{"compound": "delafossite silver indium oxide", "method": "LDA", "minimum optical phonon frequency ω_min at the Γ point (imaginary modes negative) [cm⁻¹]": 81.88}
{"compound": "tin(IV) oxide", "space_group": "No. 186", "method": "PBE+D3(BJ)", "minimum optical phonon frequency ω_min at the Γ point (imaginary modes negative) [cm⁻¹]": 44.94, "orientationally averaged electronic relative permittivity ε_r,∞": 4.223, "measured": "SnO2 (rutile, P42/mnm): electronic permittivity = 3.92 (low temperature)"}
{"compound": "Ba2ZrTiO6", "space_group": "No. 225", "system": "at 5 GPa", "method": "PBE", "minimum optical phonon frequency ω_min at the Γ point (imaginary modes negative) [cm⁻¹]": 112.6, "orientationally averaged electronic relative permittivity ε_r,∞": 5.611, "mean long-wavelength refractive index": 2.369, "optical anisotropy Δn (n_e − n_o)": 0.000}
{"compound": "barium metatitanate", "space_group": "No. 38", "system": "+2.4% biaxial strain in (100), no Poisson relaxation", "method": "rigid-ion Morse (force field)", "remark": "doubtful", "minimum optical phonon frequency ω_min at the Γ point (imaginary modes negative) [cm⁻¹]": 177.6}
{"compound": "InBNAs", "space_group": "No. 187", "method": "PET-OMat-S+D3(BJ) (machine-learned potential)", "minimum optical phonon frequency ω_min at the Γ point (imaginary modes negative) [cm⁻¹]": -100.3}
{"compound": "PdNiZn2", "space_group": "No. 47", "method": "PET-OMat-S (machine-learned potential)", "minimum optical phonon frequency ω_min at the Γ point (imaginary modes negative) [cm⁻¹]": 128.2}
{"compound": "InGaAlN3", "space_group": "No. 156", "method": "PET-OMat-S (machine-learned potential)", "minimum optical phonon frequency ω_min at the Γ point (imaginary modes negative) [cm⁻¹]": 92.13}
{"compound": "Al2SeS", "space_group": "No. 187", "method": "PET-MAD-S 1.6+D3(BJ) (machine-learned potential)", "minimum optical phonon frequency ω_min at the Γ point (imaginary modes negative) [cm⁻¹]": 16.19}
{"compound": "B2 MgSc", "system": "uniaxial strain ∥ [110]: +1%", "method": "PBEsol", "minimum optical phonon frequency ω_min at the Γ point (imaginary modes negative) [cm⁻¹]": 261.6}
{"compound": "Y3In2N5", "space_group": "R-3m", "method": "PET-OMat-S (machine-learned potential)", "minimum optical phonon frequency ω_min at the Γ point (imaginary modes negative) [cm⁻¹]": 69.43}
{"compound": "titanium monoaluminide", "space_group": "No. 187", "method": "PBEsol", "minimum optical phonon frequency ω_min at the Γ point (imaginary modes negative) [cm⁻¹]": 178.8}
{"compound": "PrBiS2Cl2", "space_group": "No. 99", "method": "SevenNet-0+D3(BJ) (machine-learned potential)", "minimum optical phonon frequency ω_min at the Γ point (imaginary modes negative) [cm⁻¹]": -89.77}
{"compound": "SnZnO2", "space_group": "No. 99", "method": "PBE+D3", "minimum optical phonon frequency ω_min at the Γ point (imaginary modes negative) [cm⁻¹]": -167.1}
{"compound": "PdNi2", "space_group": "No. 71", "method": "SevenNet-l3i5 (machine-learned potential)", "minimum optical phonon frequency ω_min at the Γ point (imaginary modes negative) [cm⁻¹]": 138.7}
{"compound": "InBSb2", "space_group": "No. 156", "method": "PBEsol", "minimum optical phonon frequency ω_min at the Γ point (imaginary modes negative) [cm⁻¹]": 26.28}
{"compound": "CaPd2P2", "space_group": "No. 139", "system": "+3% biaxial strain in (001), no Poisson relaxation", "method": "PBEsol", "minimum optical phonon frequency ω_min at the Γ point (imaginary modes negative) [cm⁻¹]": 77.25}